Relaxed structures from a DFT study of O on C's site in C (Fd-3m)

They can include metastable forms and reference structures, such as a clean host or a free molecule. Learned potentials proposed many of the starting structures, and made any amorphous part.

A periodic cell (C215O, charge -2), relaxed in HSE06:
216
Lattice="0 0 10.6793 0 -10.6793 0 10.6793 0 0" pbc="T T T"
C 0.442 -10.226 0.449
C 3.994 -10.247 0.441
C 7.558 -10.235 0.445
C 2.225 -8.454 0.444
C 5.784 -8.461 0.445
C 9.345 -8.448 0.445
C 0.456 -6.662 0.441
C 4.008 -6.683 0.449
C 7.571 -6.674 0.445
C 5.793 -4.898 0.449
C 9.357 -4.884 0.441
C 7.565 -3.115 0.443
C 5.772 -1.346 0.441
C 9.336 -1.332 0.449
C 2.263 -4.9 0.466
C 4.01 -3.153 0.466
C 0.44 -3.077 0.466
C 2.187 -1.33 0.466
C 3.111 -9.346 1.337
C 6.672 -9.347 1.334
C 10.234 -9.339 1.334
C 1.339 -7.563 1.337
C 4.896 -7.57 1.334
C 8.457 -7.562 1.334
C 6.68 -5.785 1.335
C 10.242 -5.777 1.333
C 1.341 -3.998 1.331
C 8.456 -4.001 1.337
C 3.108 -2.231 1.331
C 6.673 -2.229 1.337
C 4.887 -0.452 1.333
C 8.449 -0.444 1.334
C 3.109 -5.812 1.364
C 4.922 -3.998 1.364
C 10.207 -2.231 1.364
C 1.341 -0.418 1.364
C 2.219 -10.215 2.244
C 5.781 -10.238 2.223
C 9.342 -10.232 2.223
C 4.005 -8.46 2.225
C 7.565 -8.454 2.224
C 0.445 -8.449 2.225
C 2.231 -6.694 2.244
C 5.787 -6.677 2.223
C 9.348 -6.671 2.223
C 0.451 -4.888 2.222
C 4.011 -4.901 2.235
C 7.57 -4.895 2.225
C 2.225 -3.115 2.221
C 5.804 -3.121 2.244
C 9.325 -3.109 2.244
C 0.439 -1.329 2.235
C 3.999 -1.341 2.222
C 7.559 -1.334 2.225
C 1.336 -9.332 3.124
C 4.894 -9.347 3.113
C 8.454 -9.343 3.114
C 3.114 -7.576 3.124
C 6.676 -7.565 3.114
C 10.235 -7.561 3.113
C 1.336 -5.788 3.115
C 4.899 -5.789 3.118
C 8.457 -5.784 3.113
C 3.117 -4.007 3.114
C 6.687 -4.004 3.124
C 10.231 -4.003 3.115
C 1.333 -2.223 3.114
C 4.898 -2.226 3.115
C 8.442 -2.225 3.124
C 3.113 -0.441 3.115
C 6.672 -0.446 3.113
C 10.23 -0.441 3.118
C 0.441 -10.227 4.004
C 4.004 -10.234 4.004
C 7.563 -10.234 4.004
C 2.225 -8.454 4.012
C 5.785 -8.456 4.004
C 9.344 -8.452 4.004
C 0.445 -6.675 4.004
C 4.008 -6.682 4.004
C 7.567 -6.675 4.004
C 2.227 -4.897 3.999
C 5.792 -4.898 4.004
C 9.344 -4.894 4.004
C 0.442 -3.113 3.999
C 4.008 -3.117 3.999
C 7.565 -3.115 4.012
C 2.223 -1.332 3.999
C 5.785 -1.335 4.004
C 9.337 -1.331 4.004
C 3.113 -9.342 4.894
C 6.674 -9.345 4.895
C 10.233 -9.341 4.897
C 1.336 -7.567 4.894
C 4.897 -7.568 4.897
C 8.455 -7.564 4.895
C 3.118 -5.791 4.886
C 6.678 -5.786 4.897
C 10.233 -5.786 4.89
C 1.333 -4.006 4.883
C 4.902 -4.008 4.886
C 8.452 -4.003 4.894
C 3.116 -2.223 4.883
C 6.677 -2.226 4.894
C 10.228 -2.221 4.886
C 1.331 -0.438 4.886
C 4.896 -0.444 4.89
C 8.451 -0.443 4.897
C 2.223 -10.226 5.774
C 5.783 -10.236 5.785
C 9.342 -10.232 5.786
C 0.445 -8.452 5.786
C 4.005 -8.456 5.786
C 7.565 -8.454 5.786
C 2.227 -6.683 5.774
C 5.787 -6.677 5.787
C 9.346 -6.673 5.785
C 0.443 -4.897 5.771
C 4.012 -4.902 5.768
C 7.567 -4.895 5.786
C 2.225 -3.115 5.761
C 5.793 -3.116 5.774
C 9.336 -3.113 5.774
C 0.438 -1.328 5.768
C 4.007 -1.333 5.771
C 7.563 -1.334 5.786
C 1.339 -5.798 6.65
C 3.125 -4.015 6.637
C 10.221 -4 6.65
C 1.325 -2.214 6.637
C 4.909 -2.229 6.65
C 3.11 -0.431 6.65
C 1.333 -9.343 6.676
C 4.894 -9.348 6.676
C 8.453 -9.343 6.677
C 3.117 -7.566 6.676
C 6.676 -7.566 6.677
C 10.235 -7.561 6.676
C 4.897 -5.787 6.674
C 8.458 -5.784 6.676
C 6.676 -4.007 6.676
C 8.453 -2.223 6.676
C 6.671 -0.446 6.676
C 10.232 -0.443 6.674
C 2.23 -4.918 7.513
C 0.422 -3.109 7.513
C 4.028 -3.12 7.513
C 2.219 -1.312 7.513
C 0.444 -10.237 7.569
C 3.998 -10.239 7.561
C 7.561 -10.236 7.566
C 2.225 -8.454 7.566
C 5.783 -8.458 7.566
C 9.346 -8.451 7.566
C 0.452 -6.67 7.561
C 4.006 -6.672 7.569
C 7.568 -6.673 7.566
C 5.782 -4.895 7.569
C 9.349 -4.888 7.561
C 7.565 -3.115 7.566
C 5.78 -1.342 7.561
C 9.347 -1.334 7.569
C 1.353 -3.986 8.314
C 3.096 -2.243 8.314
C 3.111 -9.349 8.456
C 6.669 -9.35 8.456
C 10.231 -9.341 8.457
C 1.338 -7.56 8.456
C 4.898 -7.568 8.457
C 8.46 -7.559 8.456
C 3.116 -5.775 8.456
C 6.678 -5.788 8.457
C 10.258 -5.761 8.452
C 4.885 -4.006 8.456
C 8.459 -4.001 8.456
C 6.67 -2.228 8.456
C 10.244 -2.224 8.456
C 1.334 -0.455 8.456
C 4.871 -0.469 8.452
C 8.451 -0.442 8.457
O 2.225 -3.115 8.878
C 2.221 -10.243 9.344
C 5.771 -10.248 9.345
C 9.328 -10.217 9.349
C 0.447 -8.451 9.345
C 4.003 -8.458 9.345
C 7.565 -8.454 9.348
C 2.229 -6.666 9.344
C 5.802 -6.691 9.349
C 9.358 -6.661 9.345
C 7.568 -4.893 9.345
C 0.493 -4.846 9.341
C 5.776 -3.119 9.344
C 9.353 -3.11 9.344
C 3.956 -1.383 9.341
C 7.561 -1.337 9.345
C 4.012 -4.902 9.386
C 0.437 -1.327 9.386
C 4.888 -9.353 10.235
C 1.333 -9.344 10.235
C 8.447 -9.337 10.233
C 3.117 -7.565 10.235
C 6.682 -7.572 10.233
C 10.241 -7.556 10.235
C 1.358 -5.762 10.235
C 4.916 -5.806 10.227
C 8.463 -5.778 10.235
C 6.675 -4.007 10.235
C 10.257 -3.982 10.235
C 4.872 -2.248 10.235
C 8.454 -2.223 10.235
C 3.092 -0.468 10.235
C 6.666 -0.452 10.235
C 10.213 -0.423 10.227
C 3.276 -4.166 10.416
C 1.174 -2.064 10.416

A periodic cell (C215O), relaxed in HSE06:
216
Lattice="0 0 10.6793 0 -10.6793 0 10.6793 0 0" pbc="T T T"
C 2.067 -4.726 0.286
C 0.44 -10.24 0.442
C 4.006 -10.243 0.443
C 7.566 -10.236 0.445
C 2.217 -8.482 0.437
C 5.795 -8.472 0.447
C 9.343 -8.454 0.443
C 0.447 -6.673 0.443
C 7.562 -6.675 0.447
C 9.342 -4.894 0.442
C 0.422 -3.089 0.442
C 4 -3.111 0.449
C 7.563 -3.115 0.447
C 2.223 -1.333 0.442
C 5.787 -1.334 0.446
C 9.336 -1.33 0.443
C 3.999 -6.782 0.451
C 5.772 -4.896 0.462
C 3.115 -9.361 1.335
C 6.681 -9.352 1.336
C 10.228 -9.352 1.333
C 1.319 -7.602 1.328
C 4.91 -7.602 1.341
C 8.455 -7.564 1.335
O 3.115 -6.124 1.334
C 6.672 -5.786 1.339
C 10.237 -5.786 1.33
C 1.322 -3.981 1.317
C 8.455 -4.005 1.335
C 3.115 -2.221 1.335
C 6.687 -2.213 1.338
C 10.222 -2.213 1.331
C 1.332 -0.448 1.333
C 4.898 -0.448 1.336
C 8.455 -0.442 1.335
C 4.908 -3.981 1.352
C 2.224 -10.243 2.226
C 5.79 -10.24 2.228
C 9.343 -10.236 2.224
C 0.435 -8.472 2.222
C 4.013 -8.482 2.232
C 7.566 -8.454 2.226
C 2.231 -6.782 2.218
C 5.783 -6.673 2.226
C 9.347 -6.675 2.223
C 0.458 -4.896 2.207
C 7.567 -4.894 2.227
C 2.23 -3.111 2.22
C 5.808 -3.089 2.227
C 9.346 -3.115 2.222
C 0.443 -1.334 2.224
C 4.007 -1.333 2.227
C 7.573 -1.33 2.226
C 4.163 -4.726 2.383
C 1.334 -9.354 3.116
C 4.901 -9.357 3.121
C 8.456 -9.344 3.115
C 3.122 -7.602 3.13
C 6.675 -7.563 3.117
C 10.237 -7.568 3.109
C 1.37 -5.788 3.079
C 4.914 -5.766 3.133
C 8.458 -5.785 3.114
C 3.132 -3.981 3.128
C 6.685 -4 3.12
C 10.243 -4.008 3.108
C 1.338 -2.225 3.112
C 4.902 -2.213 3.121
C 8.46 -2.225 3.116
C 3.116 -0.448 3.117
C 6.681 -0.445 3.118
C 10.234 -0.446 3.115
C 0.444 -10.238 4.005
C 4.008 -10.24 4.01
C 7.568 -10.233 4.006
C 2.228 -8.472 4.014
C 5.787 -8.456 4.007
C 9.347 -8.454 4.004
C 0.462 -6.679 3.988
C 4.007 -6.673 4.003
C 7.569 -6.674 4.007
C 2.243 -4.896 3.991
C 5.809 -4.894 4.029
C 9.351 -4.895 4
C 0.45 -3.117 4
C 4.008 -3.089 4.028
C 7.572 -3.113 4.007
C 2.226 -1.334 4.007
C 5.79 -1.331 4.01
C 9.347 -1.335 4.004
C 3.117 -9.352 4.901
C 6.677 -9.344 4.897
C 10.235 -9.345 4.893
C 1.34 -7.568 4.891
C 4.897 -7.563 4.895
C 8.458 -7.565 4.894
C 3.119 -5.786 4.891
C 6.688 -5.783 4.907
C 10.244 -5.785 4.884
C 1.341 -4.008 4.886
C 4.901 -4 4.905
C 8.46 -4.005 4.895
C 3.118 -2.213 4.907
C 6.678 -2.224 4.898
C 10.237 -2.226 4.892
C 1.335 -0.446 4.894
C 4.898 -0.445 4.9
C 8.457 -0.445 4.895
C 2.226 -10.236 5.786
C 5.787 -10.233 5.787
C 9.345 -10.234 5.784
C 0.445 -8.454 5.782
C 4.006 -8.454 5.786
C 7.566 -8.454 5.786
C 2.227 -6.675 5.782
C 5.787 -6.674 5.788
C 9.349 -6.675 5.78
C 0.449 -4.895 5.778
C 4.007 -4.894 5.786
C 7.571 -4.895 5.79
C 2.227 -3.115 5.783
C 5.788 -3.113 5.791
C 9.347 -3.115 5.782
C 0.445 -1.335 5.782
C 4.006 -1.33 5.792
C 7.566 -1.334 5.786
C 1.334 -9.344 6.673
C 4.896 -9.344 6.676
C 8.455 -9.344 6.674
C 3.115 -7.564 6.674
C 6.674 -7.565 6.677
C 10.235 -7.565 6.671
C 1.335 -5.785 6.671
C 4.895 -5.785 6.678
C 8.455 -5.784 6.674
C 3.115 -4.005 6.674
C 6.675 -4.005 6.68
C 10.234 -4.005 6.669
C 1.334 -2.225 6.669
C 4.896 -2.225 6.679
C 8.455 -2.225 6.674
C 3.115 -0.442 6.674
C 6.675 -0.445 6.676
C 10.234 -0.445 6.672
C 0.443 -10.233 7.561
C 4.004 -10.236 7.562
C 7.564 -10.234 7.565
C 2.224 -8.454 7.563
C 5.784 -8.454 7.567
C 9.343 -8.454 7.563
C 0.442 -6.674 7.56
C 4.003 -6.675 7.567
C 7.561 -6.675 7.568
C 2.223 -4.894 7.562
C 5.781 -4.895 7.571
C 9.338 -4.895 7.558
C 0.442 -3.113 7.557
C 4.003 -3.115 7.566
C 7.563 -3.115 7.566
C 2.224 -1.33 7.556
C 5.785 -1.335 7.567
C 9.343 -1.334 7.563
C 3.113 -9.352 8.448
C 10.222 -5.783 8.441
C 1.329 -4 8.443
C 3.112 -2.213 8.442
C 1.332 -0.445 8.448
C 6.674 -9.345 8.455
C 10.232 -9.344 8.452
C 1.333 -7.563 8.454
C 4.89 -7.568 8.457
C 8.452 -7.565 8.455
C 3.111 -5.786 8.457
C 6.665 -5.785 8.464
C 4.889 -4.008 8.463
C 8.449 -4.005 8.453
C 6.672 -2.226 8.457
C 10.231 -2.224 8.451
C 4.895 -0.446 8.454
C 8.453 -0.445 8.453
C 2.222 -10.24 9.339
C 5.786 -10.238 9.343
C 9.342 -10.233 9.342
C 0.443 -8.456 9.342
C 4.002 -8.472 9.334
C 7.562 -8.454 9.344
C 2.223 -6.673 9.346
C 9.341 -6.674 9.341
C 0.421 -4.894 9.32
C 7.558 -4.895 9.348
C 2.222 -3.089 9.321
C 5.78 -3.117 9.349
C 9.338 -3.113 9.341
C 0.44 -1.331 9.339
C 4.004 -1.334 9.342
C 7.562 -1.335 9.344
C 5.768 -6.679 9.361
C 3.987 -4.896 9.357
C 1.329 -9.357 10.228
C 4.896 -9.354 10.233
C 8.453 -9.344 10.233
C 3.108 -7.602 10.218
C 6.672 -7.568 10.239
C 10.234 -7.563 10.232
C 1.316 -5.766 10.215
C 8.451 -5.785 10.234
C 3.098 -3.981 10.22
C 6.666 -4.008 10.24
C 10.224 -4 10.228
C 1.328 -2.213 10.227
C 4.892 -2.225 10.237
C 8.45 -2.225 10.233
C 3.114 -0.448 10.231
C 6.675 -0.446 10.234
C 10.228 -0.445 10.231
C 4.859 -5.788 10.269

A periodic cell (C215O, charge +2), relaxed in HSE06:
216
Lattice="0 0 10.6793 0 -10.6793 0 10.6793 0 0" pbc="T T T"
C 0.445 -10.235 0.444
C 4.006 -10.237 0.443
C 7.566 -10.236 0.442
C 2.228 -8.461 0.446
C 5.793 -8.463 0.435
C 9.344 -8.455 0.444
C 0.439 -6.672 0.446
C 4.074 -6.744 0.375
C 7.567 -6.676 0.443
C 5.791 -4.898 0.446
C 9.342 -4.894 0.443
C 2.156 -4.826 0.375
C 0.437 -3.107 0.435
C 4.002 -3.109 0.446
C 7.565 -3.115 0.444
C 2.224 -1.333 0.443
C 5.785 -1.335 0.444
C 9.344 -1.334 0.442
C 3.115 -9.35 1.334
C 6.676 -9.346 1.335
C 10.233 -9.346 1.332
C 1.331 -7.569 1.327
C 4.899 -7.569 1.34
C 8.455 -7.566 1.334
O 3.115 -5.785 1.334
C 6.68 -5.785 1.334
C 10.23 -5.785 1.334
C 1.331 -4.001 1.34
C 4.899 -4.001 1.327
C 8.455 -4.004 1.334
C 3.115 -2.22 1.334
C 6.676 -2.224 1.332
C 10.233 -2.224 1.335
C 1.334 -0.445 1.334
C 4.896 -0.445 1.334
C 8.455 -0.445 1.334
C 2.224 -10.237 2.225
C 5.785 -10.235 2.224
C 9.344 -10.236 2.225
C 0.437 -8.463 2.233
C 4.002 -8.461 2.221
C 7.565 -8.455 2.223
C 5.791 -6.672 2.221
C 9.342 -6.676 2.225
C 0.439 -4.898 2.221
C 7.567 -4.894 2.225
C 2.228 -3.109 2.221
C 5.793 -3.107 2.233
C 9.344 -3.115 2.224
C 0.445 -1.335 2.223
C 4.006 -1.333 2.225
C 7.566 -1.334 2.225
C 2.156 -6.744 2.292
C 4.074 -4.826 2.293
C 1.333 -9.35 3.116
C 4.896 -9.346 3.115
C 8.454 -9.346 3.114
C 3.122 -7.569 3.117
C 6.676 -7.566 3.115
C 10.23 -7.567 3.116
C 1.331 -5.778 3.117
C 4.899 -5.792 3.117
C 8.455 -5.785 3.115
C 3.108 -4.001 3.117
C 6.68 -4.003 3.116
C 10.234 -4.004 3.115
C 1.334 -2.224 3.115
C 4.897 -2.22 3.116
C 8.456 -2.224 3.114
C 3.115 -0.445 3.115
C 6.676 -0.444 3.114
C 10.234 -0.446 3.114
C 0.443 -10.238 4.006
C 4.005 -10.235 4.004
C 7.565 -10.235 4.004
C 2.216 -8.463 4.011
C 5.785 -8.455 4.004
C 9.342 -8.457 4.006
C 0.437 -6.684 4.011
C 4.002 -6.672 4.009
C 7.565 -6.675 4.004
C 2.228 -4.898 4.009
C 5.793 -4.886 4.011
C 9.344 -4.895 4.004
C 0.445 -3.115 4.004
C 4.014 -3.107 4.011
C 7.568 -3.113 4.006
C 2.225 -1.335 4.004
C 5.787 -1.332 4.006
C 9.345 -1.335 4.004
C 3.117 -9.346 4.895
C 6.675 -9.345 4.894
C 10.233 -9.346 4.895
C 1.333 -7.567 4.899
C 4.896 -7.566 4.894
C 8.454 -7.566 4.894
C 3.115 -5.785 4.898
C 6.676 -5.787 4.895
C 10.233 -5.783 4.895
C 1.334 -4.004 4.894
C 4.897 -4.003 4.899
C 8.456 -4.004 4.894
C 3.113 -2.223 4.895
C 6.676 -2.224 4.895
C 10.234 -2.225 4.894
C 1.334 -0.446 4.894
C 4.896 -0.444 4.894
C 8.455 -0.445 4.894
C 2.224 -10.236 5.784
C 5.786 -10.235 5.784
C 9.344 -10.235 5.784
C 0.443 -8.457 5.786
C 4.005 -8.455 5.784
C 7.565 -8.456 5.784
C 2.224 -6.676 5.786
C 5.785 -6.675 5.784
C 9.344 -6.676 5.784
C 0.445 -4.895 5.784
C 4.006 -4.894 5.786
C 7.566 -4.894 5.784
C 2.225 -3.115 5.784
C 5.787 -3.113 5.786
C 9.345 -3.114 5.784
C 0.444 -1.335 5.784
C 4.006 -1.334 5.784
C 7.565 -1.335 5.784
C 1.334 -9.346 6.674
C 4.896 -9.346 6.672
C 8.455 -9.345 6.673
C 3.115 -7.566 6.673
C 6.676 -7.566 6.672
C 10.234 -7.566 6.674
C 1.334 -5.785 6.673
C 4.896 -5.785 6.673
C 8.455 -5.785 6.673
C 3.115 -4.004 6.673
C 6.676 -4.004 6.674
C 10.234 -4.004 6.672
C 1.334 -2.224 6.672
C 4.896 -2.224 6.674
C 8.455 -2.225 6.673
C 3.115 -0.445 6.673
C 6.675 -0.445 6.673
C 10.234 -0.445 6.673
C 0.444 -10.235 7.563
C 4.006 -10.236 7.562
C 7.565 -10.235 7.563
C 2.225 -8.455 7.563
C 5.787 -8.457 7.56
C 9.345 -8.456 7.563
C 0.445 -6.675 7.563
C 4.006 -6.676 7.561
C 7.566 -6.676 7.562
C 2.224 -4.894 7.561
C 5.785 -4.895 7.563
C 9.344 -4.894 7.562
C 0.443 -3.113 7.56
C 4.005 -3.115 7.563
C 7.565 -3.114 7.563
C 2.224 -1.334 7.562
C 5.786 -1.335 7.563
C 9.344 -1.335 7.563
C 4.897 -7.567 8.448
C 3.115 -5.785 8.448
C 1.333 -4.003 8.448
C 3.113 -9.346 8.452
C 6.676 -9.346 8.452
C 10.234 -9.345 8.453
C 1.334 -7.566 8.452
C 8.456 -7.566 8.452
C 6.676 -5.783 8.452
C 10.233 -5.787 8.452
C 4.896 -4.004 8.452
C 8.454 -4.004 8.452
C 3.117 -2.224 8.452
C 6.675 -2.225 8.453
C 10.233 -2.224 8.452
C 1.334 -0.444 8.452
C 4.896 -0.446 8.452
C 8.455 -0.445 8.453
C 2.225 -10.235 9.343
C 5.787 -10.238 9.341
C 9.344 -10.235 9.342
C 0.445 -8.455 9.343
C 4.014 -8.463 9.335
C 7.568 -8.457 9.341
C 2.228 -6.672 9.337
C 5.793 -6.684 9.335
C 9.344 -6.675 9.343
C 0.437 -4.886 9.335
C 4.002 -4.898 9.337
C 7.565 -4.895 9.343
C 2.216 -3.107 9.335
C 5.785 -3.115 9.343
C 9.342 -3.113 9.341
C 0.443 -1.332 9.341
C 4.005 -1.335 9.343
C 7.565 -1.335 9.342
C 1.334 -9.346 10.232
C 4.897 -9.35 10.231
C 8.456 -9.346 10.232
C 3.108 -7.569 10.229
C 6.68 -7.567 10.231
C 10.234 -7.566 10.232
C 1.331 -5.792 10.229
C 4.899 -5.778 10.229
C 8.455 -5.785 10.232
C 3.122 -4.001 10.229
C 6.676 -4.004 10.232
C 10.23 -4.003 10.231
C 1.333 -2.22 10.231
C 4.896 -2.224 10.232
C 8.454 -2.224 10.232
C 3.115 -0.445 10.232
C 6.676 -0.446 10.232
C 10.234 -0.444 10.232

A periodic cell (C215O, charge +1, net moment 1 μB), relaxed in HSE06:
216
Lattice="0 0 10.6793 0 -10.6793 0 10.6793 0 0" pbc="T T T"
C 2.053 -4.724 0.272
C 0.445 -10.233 0.443
C 4.006 -10.239 0.444
C 7.566 -10.237 0.444
C 2.229 -8.458 0.448
C 5.801 -8.472 0.445
C 9.348 -8.453 0.443
C 0.449 -6.661 0.44
C 4.064 -6.735 0.449
C 7.568 -6.677 0.444
C 5.787 -4.901 0.448
C 9.341 -4.892 0.44
C 0.415 -3.086 0.435
C 3.99 -3.12 0.44
C 7.561 -3.117 0.443
C 2.221 -1.333 0.44
C 5.782 -1.34 0.443
C 9.336 -1.328 0.441
C 3.118 -9.352 1.337
C 6.683 -9.354 1.337
C 10.239 -9.342 1.332
C 1.351 -7.556 1.326
C 4.924 -7.595 1.345
C 8.459 -7.566 1.334
C 6.681 -5.789 1.337
C 10.235 -5.783 1.33
C 1.31 -3.981 1.31
C 4.885 -4.022 1.326
C 8.453 -4.005 1.332
C 3.112 -2.227 1.33
C 6.671 -2.231 1.332
C 10.22 -2.212 1.329
C 4.895 -0.45 1.334
C 1.334 -0.445 1.332
C 8.452 -0.444 1.332
O 3.27 -5.941 1.489
C 2.226 -10.239 2.225
C 5.789 -10.242 2.226
C 9.347 -10.234 2.224
C 0.451 -8.453 2.228
C 4.013 -8.474 2.232
C 7.571 -8.46 2.226
C 5.803 -6.684 2.232
C 9.348 -6.675 2.222
C 0.449 -4.893 2.208
C 7.568 -4.897 2.225
C 2.222 -3.12 2.208
C 5.781 -3.122 2.228
C 9.343 -3.114 2.22
C 0.443 -1.335 2.22
C 4.004 -1.34 2.222
C 7.563 -1.339 2.224
C 2.231 -6.735 2.282
C 4.064 -4.902 2.282
C 4.901 -9.356 3.12
C 1.338 -9.35 3.117
C 8.459 -9.347 3.115
C 3.127 -7.595 3.143
C 6.685 -7.573 3.12
C 10.238 -7.565 3.113
C 1.351 -5.779 3.104
C 4.924 -5.798 3.143
C 8.459 -5.787 3.114
C 3.108 -4.022 3.104
C 6.678 -4.009 3.117
C 10.237 -4.006 3.109
C 1.335 -2.229 3.109
C 4.894 -2.23 3.113
C 8.454 -2.227 3.113
C 3.116 -0.45 3.114
C 6.676 -0.451 3.115
C 10.235 -0.446 3.113
C 0.445 -10.237 4.004
C 4.007 -10.242 4.007
C 7.567 -10.238 4.005
C 2.227 -8.472 4.019
C 5.79 -8.461 4.009
C 9.348 -8.457 4.004
C 0.451 -6.681 4
C 4.013 -6.684 4.021
C 7.571 -6.678 4.007
C 2.229 -4.901 4.006
C 5.801 -4.898 4.019
C 9.348 -4.896 4
C 0.446 -3.117 3.999
C 4.01 -3.122 4
C 7.566 -3.116 4.004
C 2.225 -1.34 4
C 5.786 -1.34 4.004
C 9.345 -1.336 4.002
C 3.118 -9.354 4.901
C 6.678 -9.349 4.897
C 10.236 -9.346 4.894
C 1.338 -7.569 4.897
C 4.901 -7.573 4.903
C 8.459 -7.567 4.895
C 3.118 -5.789 4.9
C 6.683 -5.789 4.901
C 10.239 -5.784 4.889
C 1.335 -4.006 4.89
C 4.898 -4.009 4.897
C 8.456 -4.006 4.892
C 3.113 -2.231 4.889
C 6.675 -2.228 4.894
C 10.234 -2.226 4.89
C 4.896 -0.451 4.895
C 1.335 -0.448 4.892
C 8.455 -0.447 4.893
C 2.226 -10.237 5.785
C 5.786 -10.238 5.786
C 9.345 -10.235 5.783
C 0.445 -8.456 5.785
C 4.007 -8.46 5.79
C 7.567 -8.457 5.786
C 2.226 -6.677 5.787
C 5.789 -6.678 5.79
C 9.347 -6.676 5.782
C 0.445 -4.895 5.78
C 4.006 -4.897 5.787
C 7.566 -4.897 5.785
C 2.224 -3.117 5.78
C 5.785 -3.116 5.785
C 9.343 -3.115 5.779
C 0.444 -1.335 5.779
C 4.005 -1.339 5.782
C 7.564 -1.337 5.783
C 1.335 -9.344 6.674
C 4.896 -9.347 6.677
C 8.455 -9.346 6.674
C 3.116 -7.566 6.677
C 6.676 -7.567 6.677
C 10.235 -7.565 6.673
C 1.334 -5.785 6.672
C 4.895 -5.787 6.677
C 8.452 -5.785 6.671
C 3.114 -4.005 6.672
C 6.673 -4.006 6.674
C 10.23 -4.004 6.667
C 1.333 -2.222 6.667
C 4.894 -2.227 6.673
C 8.453 -2.225 6.671
C 3.114 -0.444 6.671
C 6.675 -0.447 6.674
C 10.234 -0.445 6.671
C 0.444 -10.232 7.562
C 4.005 -10.234 7.566
C 7.564 -10.235 7.563
C 2.225 -8.453 7.566
C 5.786 -8.457 7.567
C 9.345 -8.454 7.563
C 0.443 -6.673 7.561
C 4.004 -6.675 7.566
C 7.563 -6.676 7.566
C 2.221 -4.892 7.56
C 5.782 -4.896 7.566
C 9.336 -4.894 7.555
C 0.439 -3.11 7.553
C 4.002 -3.114 7.561
C 7.561 -3.115 7.562
C 2.223 -1.328 7.555
C 5.783 -1.336 7.563
C 9.342 -1.334 7.56
C 10.22 -5.782 8.439
C 1.326 -3.997 8.438
C 8.448 -4.004 8.449
C 3.111 -2.212 8.439
C 10.23 -2.221 8.448
C 1.333 -0.44 8.449
C 3.113 -9.342 8.458
C 6.675 -9.346 8.455
C 10.234 -9.342 8.453
C 1.335 -7.561 8.456
C 4.894 -7.565 8.457
C 8.454 -7.565 8.454
C 3.112 -5.783 8.454
C 6.671 -5.784 8.458
C 4.89 -4.006 8.456
C 6.671 -2.226 8.453
C 4.894 -0.446 8.454
C 8.453 -0.445 8.452
C 2.224 -10.233 9.343
C 5.785 -10.237 9.343
C 9.343 -10.232 9.342
C 0.446 -8.452 9.344
C 4.01 -8.453 9.349
C 7.566 -8.456 9.343
C 2.222 -6.661 9.347
C 5.781 -6.681 9.349
C 9.343 -6.673 9.341
C 0.415 -4.888 9.313
C 3.99 -4.893 9.347
C 7.561 -4.895 9.343
C 2.217 -3.086 9.313
C 5.781 -3.117 9.344
C 9.335 -3.11 9.337
C 0.439 -1.327 9.337
C 4.002 -1.335 9.341
C 7.561 -1.335 9.342
C 1.335 -9.343 10.233
C 4.898 -9.35 10.236
C 8.456 -9.344 10.233
C 3.108 -7.556 10.249
C 6.678 -7.569 10.236
C 10.237 -7.561 10.233
C 1.31 -5.763 10.208
C 4.885 -5.779 10.249
C 8.453 -5.785 10.232
C 3.092 -3.981 10.208
C 6.672 -4.006 10.233
C 10.219 -3.997 10.223
C 1.326 -2.211 10.224
C 4.89 -2.229 10.233
C 8.448 -2.222 10.23
C 3.114 -0.445 10.232
C 6.673 -0.448 10.233
C 10.23 -0.44 10.23
